Computed values

## rhombohedral bismuth telluride Bi₂Te₃ in R3̄m, 2D sheet, 3 layers
optB86b-vdW results
electron affinity χ: 4.61 eV
expt.: Bi2Te3 (R-3m): electron affinity 5.2 eV

## SnC in P3m1
PBE results
density of states within about 0.4 eV of the Fermi energy: 0.109 states/eV per atom

## ScNi2Si2 in I4/mmm, neutral Ni vacancy, 25-atom cell, from the pure elements
PBE results
formation energy: 1.48 eV

## Sc2F3Br3, Te substituting for Br in a sheet, 1 in 12
PBE results
net magnetic moment of the simulation cell (spin only): 1 Bohr magnetons
highest spin magnetic moment among all atomic sites: 0.433 Bohr magnetons

## monoclinic tantalum niobium carbide Ta₅NbC₃ in Cm, vanadium substituting for tantalum (site 1 of 5), 5% V
PBEsol results
density of states within about 0.4 eV of the Fermi energy: 0.338 states/eV per atom

## hexagonal scandium niobium indium carbide ScNbInC in P6̄m2, neutral point defect V_C, 32-atom cell, from the pure elements
PBEsol results
formation energy: 2.89 eV

## strontium sulfide SrS, (001) surface slab, about 12 Å thick
PBEsol results
electron affinity χ: 1.61 eV

## B2 NiAl, (110) facet, 10.2 Å film
PBE results
average nearest-neighbour interatomic distance: 2.466 Å
extent of the slab's atomic coordinates along the surface normal: 8.320 Å
minimum distance between any two atoms: 2.423 Å

## monoclinic Na-Zn-Sn compound Na₆ZnSn₂ in C2/m, (010) facet, 8.2 Å film
PET-OMat-S (machine-learned potential) results
γ_surf: 0.34 J/m2

## tetragonal barium scandium oxide Ba₃Sc₂O₆ in I4/mmm, (101) facet, 12.1 Å film
PBEsol results
ionization potential (IP): 4.28 eV

## sphalerite-type CdSe, (110) facet, 10.8 Å film
PBE+D4 results
electron affinity χ: 4.42 eV
expt.: CdSe (hexagonal, P63mc): electron affinity 4.95 eV

## hexagonal Laves phase Be₂Mo, neutral point defect V_Mo, 36-atom cell
PBE results
density of states within about 0.4 eV of the Fermi energy: 0.311 states/eV per atom